ordered Hf$_{0.25}$Zr$_{0.5}$Ti$_{0.25}$O$_2$ (I-42m), vanadium-for-titanium substitution, 1 in every 4 substituted
functional: DFT (PBE)
total spin moment per cell: 1 Bohr magnetons
largest atomic spin magnetic moment: 0.723 Bohr magnetons

minrecordite C$_2$CaO$_6$Zn, aluminum-for-carbon substitution, 1 in every 8 substituted
functional: DFT (PBEsol)
total spin moment per cell: 1 Bohr magnetons
largest atomic spin magnetic moment: 0.129 Bohr magnetons

HfMoP2 (Imm2)
functional: PET-OMat-S (machine-learned potential)
bulk modulus B$_0$: 170 GPa

HfN (hafnium(III) nitride) (P6$_3$/mmc), (10-10) slab, 13.6 Å slab
functional: DFT (r2SCAN)
remark: doubtful: it includes the strain energy of another functional's geometry
surface formation energy: 2.23 J m⁻²

tantalum tin selenide TaSnSe$_4$ (P2/m)
functional: DFT (LDA)
average volume per atom: 23.6 A^3/atom

MoS2, neutral Mo vacancy in a sheet, under +1.2% of biaxial strain in its plane, 36-atom cell, S-rich
functional: PET-OMat-S (machine-learned potential)
E$_f$: 3.71 eV

(001)-oriented ordered Hf$_{0.5}$Ti$_{0.5}$O$_2$ surface (P2/c), 10.2 Å slab
functional: PBEsol0
ionization energy: 8.29 eV

zirconium tin sulfide ZrSnS$_4$ (P2/m), two-dimensional crystal, 2-layer stack
functional: DFT (r2SCAN)
computed band gap: 0.50 eV

tantalum tungsten oxide Ta$_2$W$_2$O$_{11}$ (R-3m)
functional: DFT (LDA)
remark: doubtful
harmonic mean of the directional hole effective masses: 2.685 m0

ZrTiSi4 (F222)
functional: PET-OMat-S (machine-learned potential)
average volume per atom: 15.5 A^3/atom

zinc-blende InSb (F-43m), (110) surface, 14.1 Å film
functional: HSEsol
EA: 4.06 eV
measured: electron affinity = 4.59 eV (single crystal, (110) face, photoelectric threshold minus gap)

Au-Sn compound AuSn$_4$ (C2/c), antimony-for-tin substitution, 1 in every 24 substituted
functional: DFT (r2SCAN)
density of states N(E) averaged over approximately E$_F$ ± 0.4 eV: 0.383 states/eV per atom

ScGe2SbTe5 (P3m1), neutral Ge-on-Sb antisite, 36-atom cell
functional: rev-vdW-DF2
average nearest-neighbor outward relaxation at the defect site: -0.055 angstrom
displacement d$_{max}$ of the most displaced host atom: 0.102 angstrom

Al$_2$O$_3$ (aluminium oxide) (R3m), nitrogen-for-oxygen substitution (site 2 of 3), 8.33% N doping, -2% biaxial strain in the (0001) plane
functional: DFT (PBE)
length of lattice vector a: 2.980 angstrom

(10-10)-oriented hexagonal rhenium diboride surface, 10.1 Å slab
functional: RPBE
density of states N(E) averaged over approximately E$_F$ ± 0.2 eV: 0.281 states/eV per atom

(010)-oriented orthorhombic palladium monosilicide surface, 3.5 Å slab
functional: PET-OMAD-S (machine-learned potential)
surface formation energy: 1.46 J m⁻²